First-principles data

hybrid DFT (HSE06) predicts that Ga at the Si site near the SiO2-on-Al0.25Ga0.75N polar-face interfaces (5.8 Å into the amorphous SiO2 from interface 2, the N face, (000-1), of Al0.25Ga0.75N against SiO2, at a site bonded to 4 O) (remark: one site in one model; includes a wider rearrangement of the stack; involves a charge at which the stack's own anions bond to each other; not converged with the cell's size; this method missed its lab check) has an effective U for charge state +1 of 0.32 eV.
ωB97M-V/SMD//B3LYP-D4 predicts that the Si–Si bond-breaking reaction between HF2⁻ and Si(OH)3-Si(GeH3)3, a cluster model for SiGe, in water (3 further explicit waters, etchant at 1 mol/L, associative path) (remark: this method missed its lab check) has a free energy of activation ΔG_act (25 °C, max. rise from reactants or any prior minimum) of 48.9 kJ/mol, a log10 of the per-bond transition state theory rate in s⁻¹ at 25 °C in 1 M etchant of 4.2 and an Eyring log(k2/M⁻¹ s⁻¹) per bond at 25 °C and infinite dilution of 4.2.
LAK on r2SCAN geometries predicts that an O atom (bonded to 4 In; 3.56 Å from the defect) at an O vacancy holding one H (charge -1; as H on metal; the missing O was bonded to 3 In; nearest metals In at 1.8 Å, In at 2.1 Å, In at 2.4 Å, In at 3.4 Å and In at 3.6 Å) in amorphous ternary oxide containing indium and zinc in a mole ratio of 5 to 1 (remark: such values missed their lab check; a learned potential made the glass; it may ionize in a larger cell; metals trap two of the electrons, and in HSE06 such forms are almost never as stable as charge +1; the sign means little, as η is near 1) has a C_Q(¹⁷O) of -2.60 MHz.
PBEsol on HSE06 geometries predicts that a pair made of carbon substituting for arsenic and an arsenic-site vacancy in zinc-blende gallium arsenide (charge -1, spin 1/2, about C1 symmetry, nucleus: Ga with 3 As at 2.50 to 2.61 Å and 1 Ga at 2.84 Å, 3.56 Å from the atom with the most spin) (remark: this charge is never the stable one; the isotropic part lacks core polarization) has a Fermi contact term for ⁶⁹Ga of 247 MHz and a dipolar hyperfine coupling T(⁶⁹Ga) (A∥ = A_iso + 2T) of 6.53 MHz.
binary-encounter-Bethe (BEB) theory on G0W0 levels//ωB97X-D3(BJ) gives gaseous AuCl(PH3) (name: chloro(phosphine)gold) (remark: not checked against measurements) an electron-impact TICS at 10 eV of 0.0837 Å², an electron-impact TICS at 12 eV of 0.997 Å², an electron-impact TICS at 15 eV of 3.12 Å², an electron-impact TICS at 20 eV of 6.66 Å², an electron-impact TICS at 30 eV of 11.3 Å² and an electron-impact TICS at 50 eV of 14.7 Å².
DFT (r2SCAN) predicts that cobalt at a Σ7 (321)[-111] symmetrical tilt grain boundary in face-centered cubic iridium (1.21 solute atoms per nm²) (remark: this method missed its lab check) has a ΔE_seg of the lowest-energy segregation site vs. the most stable bulk Ir site (negative = favourable) of -0.06 eV.
r2SCAN+rVV10 gives the etch step *Zn + *OH + HF(g) + HF(g) → *Zn-F + HF(g) + H2O(g) (HF turning OH into H2O, with a second HF as the proton's relay) on hydroxylated wurtzite ZnO(10-10), with 3.0 terminal OH, 3.0 bridging OH and 3.0 H2O per nm² (1.34 nm² cell) (remark: the saddle covers only a later part of the step) a Zn-F distance at the transition state (a bond that the reaction forms) of 1.99 Å, a F-H distance at the transition state (a bond that the reaction forms) of 1.00 Å, a O-H distance at the transition state (a bond that the reaction forms) of 0.97 Å, a F-H bond length at the saddle point, shorter of two broken bonds of 1.36 Å, a transition-state F-H bond length, longer of the two bonds broken of 2.69 Å and an oxygen–zinc separation in the transition state for the bond that breaks of 2.54 Å.
PBEsol on rescaled r2SCAN geometries gives an interstitial oxygen atom in trigonal divanadium nitride (No. 162) (under 1 bar each of H2O and H2, if no compound forms) (remark: not checked against measurements) a log₁₀ ceq (dissolved O atoms per host atom, T = 100 °C) of -3.6, a log₁₀ ceq (dissolved O atoms per host atom, T = 400 °C) of -3.0 and a log₁₀ ceq (dissolved O atoms per host atom, T = 800 °C) of -2.6.